First-principles data

(11-20)-oriented Al$_{5}$AsSb$_{4}$ surface (No. 160), 4.3 Å thick film
functional: PET-OMat-S (machine-learned potential)
surface energy: 0.45 J/m²

(11-20)-oriented AuAlTe$_{2}$ surface (No. 156), 8.8 Å thick film
functional: DFT-LDA
remark: doubtful: it includes the strain energy of another functional's geometry
surface energy: 0.05 J/m²

Ga2AlSb3 (P3m1), (11-20) surface, 6.6 Å film
functional: PET-MAD-S 1.6 (machine-learned potential)
surface energy: 0.62 J/m²

(010)-oriented Ga$_{4}$PAs$_{3}$ surface (No. 8), 10.1 Å thick film
functional: PET-OMAD-S+D3(BJ) (machine-learned potential)
surface energy: 0.99 J/m²

(0001)-oriented hexagonal close-packed Y surface, 13.9 Å thick film
functional: SevenNet-0 (machine-learned potential)
surface energy: 0.55 J/m²

(010)-oriented TiWAsP surface (No. 44), 6.6 Å thick film
functional: DFT (PBEsol)
surface energy: 2.38 J/m²

(11-20)-oriented Ga$_{2}$AlP$_{2}$As surface (No. 156), 5.9 Å thick film
functional: DFT (PBE)
surface energy: 0.76 J/m²

(11-20)-oriented FeNiTe$_{2}$ surface (No. 164), 5.8 Å thick film
functional: PBE+rVV10L
remark: doubtful: it includes the strain energy of another functional's geometry
surface energy: 0.88 J/m²

(010)-oriented SnGe$_{3}$Se$_{2}$Te$_{2}$ surface (No. 8), 8.2 Å thick film
functional: DFT (PBEsol)
surface energy: 0.29 J/m²

Cu3Al (Pmmn), (100) surface, 4.2 Å film
functional: DFT-LDA
remark: doubtful: it includes the strain energy of another functional's geometry
surface energy: 1.65 J/m²

(001)-oriented HfTiO$_{4}$ surface (No. 12), 14.5 Å thick film
functional: DFT (PBEsol)
surface energy: 0.94 J/m²

(10-10)-oriented Nb$_{2}$C surface (No. 164), 8.1 Å thick film
functional: DFT (PBE)
surface energy: 3.06 J/m²

CdMg3O4 (Cm), (010) surface, 8.4 Å film
functional: DFT (PBE)
surface energy: 1.08 J/m²

(100)-oriented NaLiAsPN$_{4}$ surface (No. 82), 7.4 Å thick film
functional: revPBE
remark: doubtful: it includes the strain energy of another functional's geometry
surface energy: 1.56 J/m²

B2 TiZn (Pm-3m), (110) surface, 6.6 Å film
functional: DFT (PBEsol)
surface energy: 2.09 J/m²

(110)-oriented CoNiSi$_{2}$ surface (No. 123), 11.8 Å thick film
functional: DFT (PBEsol)
surface energy: 1.02 J/m²

(11-20)-oriented Ga$_{3}$PAs$_{2}$ surface (No. 156), 7.9 Å thick film
functional: SevenNet-l3i5 (machine-learned potential)
surface energy: 0.59 J/m²

NbP (I41md), (100) surface, 6.7 Å film
functional: PET-OMat-S+D3(BJ) (machine-learned potential)
surface energy: 3.27 J/m²

(010)-oriented Cd$_{4}$SSe$_{3}$ surface (No. 8), 10.6 Å thick film
functional: r2SCAN+D3(BJ)-ATM
remark: doubtful: it includes the strain energy of another functional's geometry
surface energy: 0.44 J/m²

MgTiB4 (P6/mmm), (11-20) surface, 6.0 Å film
functional: PET-MAD-S 1.6 (machine-learned potential)
surface energy: 3.25 J/m²

(110)-oriented InSb surface, 13.8 Å thick film
functional: PET-OMat-S (machine-learned potential)
surface energy: 0.35 J/m²

VRh2Sn (I4/mmm), (100) surface, 4.0 Å film
functional: DFT (PBEsol)
surface energy: 1.90 J/m²

(0001)-oriented GaInO$_{3}$ surface (No. 148), 4.7 Å thick film
functional: DFT-LDA
remark: doubtful: it includes the strain energy of another functional's geometry
surface energy: 1.51 J/m²

(010)-oriented AlTaO$_{4}$ surface (No. 60), 5.7 Å thick film
functional: DFT (PBE)
surface energy: 0.76 J/m²